First-principles data

DFT (r2SCAN) predicts that CaLa3Mg4 [Pmmm, #47] has a CIELAB lightness L* of 81, an a* of -1, a CIELAB b* of 4 and a CIE 1976 a,b chroma of 4.

DFT (r2SCAN) gives Ba3SrAu [Pm-3m, #221] a N(E_F) with SOC of 0.72 per eV per atom.

DFT (r2SCAN) gives Ti3Ni2Rh [P2/m, #10] a formation energy per atom of -0.51 eV atom⁻¹.

DFT (r2SCAN) predicts that TiCo4Ga3 [I4/mmm, #139] has a spectral reflectance R(λ) at 450 nm of 52 %, a spectral reflectance R(λ) at 550 nm of 50 %, a spectral reflectance R(λ) at 633 nm of 48 % and a spectral reflectance R(λ) at 650 nm of 47 %.

DFT (r2SCAN) predicts that Mg8RhSn2 [Immm, #71] has a N(E_F) with SOC of 0.32 per eV per atom.

DFT (r2SCAN) predicts that ordered SrSn0.25Si0.75 [Pmm2, #25] has an electron occupation of the 5s subshell per tin atom of 1.5, an occupied Sn 5s band center relative to the Fermi level of -7.64 eV, an electron occupation of the 5p subshell per tin atom of 3.6, an occupied Sn 5p band center relative to the Fermi level of -2.40 eV, an electron occupation of the 3p subshell per silicon atom of 3.6 and an occupied Si 3p band center relative to the Fermi level of -2.41 eV.

r2SCAN+rVV10 predicts that LaRuGeO [P4/nmm, #129] has a mean imaginary dielectric constant ε₂ due to interband transitions at wavelengths of 800 to 2500 nm of 11.

DFT (r2SCAN) predicts that SrCu2Se2 [Pnma, #62] has a linear pressure coefficient of E_g of 37.2 meV/GPa, a theoretical slope of E_g versus the natural logarithm of volume of -2.48 eV, a theoretical logarithmic volume derivative of the minimum direct bandgap of -2.48 eV and a bulk modulus of 66.8 GPa.

DFT (r2SCAN) gives Zr3Ni2Si4 [C2/m] an electron occupation of the 4d subshell per zirconium atom of 3.2, an occupied Zr 4d band center relative to the Fermi level of -2.63 eV, an electron occupation of the 3d subshell per nickel atom of 8.9, an occupied Ni 3d band center relative to the Fermi level of -2.55 eV, an electron occupation of the 3p subshell per silicon atom of 3.0 and an occupied Si 3p band center relative to the Fermi level of -3.92 eV.

r2SCAN+rVV10 predicts that Y5Sb4S [I4/m, #87] has a N(E_F) with SOC of 0.21 per eV per atom.

r2SCAN+rVV10 gives Tl3Tm3US8 [R-3m, #166] a VB1–VB2 splitting in the spin channel of the VBM of 0.02 eV.

r2SCAN+rVV10 gives AgBiSbS4 [Imma, #74] an Ag 4d projected DOS at the Fermi level (states/eV per Ag atom) of 0.17, a Bi 6s projected DOS at the Fermi level (states/eV per Bi atom) of 0.014, a Bi 6p projected DOS at the Fermi level (states/eV per Bi atom) of 0.032, a Sb 5s projected DOS at the Fermi level (states/eV per Sb atom) of 0.59, a Sb 5p projected DOS at the Fermi level (states/eV per Sb atom) of 0.023 and a S 3p projected DOS at the Fermi level (states/eV per S atom) of 0.48.

DFT (r2SCAN) gives NdGa2 [P6/mmm, #191] an average Nd Bader charge of 1.47 e and an average Ga Bader charge of -0.74 e.

DFT (r2SCAN) predicts that Mg4Pd3Au2 [C2/m] (remark: metallic, and in good metals electrons carry most of the heat) has a bulk/shear modulus ratio of 3.05, a longitudinal sound velocity v_L of 4.09 km s⁻¹, a transverse wave speed c_T of 1.95 km s⁻¹, a mean sound velocity v_m of 2.20 km s⁻¹, a characteristic Debye temperature Θ of 258 K and a minimal lattice thermal conductivity (k_min) of 0.69 W m-1 K-1.

DFT (r2SCAN) predicts that Hf4SiC2As [P-6m2, #187] has a CIELAB lightness L* of 75, an a* of 3, a CIELAB b* of 2 and a CIE 1976 a,b chroma of 4.

DFT (r2SCAN) gives Y12Co6Pt [Im-3, #204] an Y 4d projected DOS at the Fermi level (states/eV per Y atom) of 0.75, a Co 3d projected DOS at the Fermi level (states/eV per Co atom) of 0.63 and a Pt 5d projected DOS at the Fermi level (states/eV per Pt atom) of 0.094.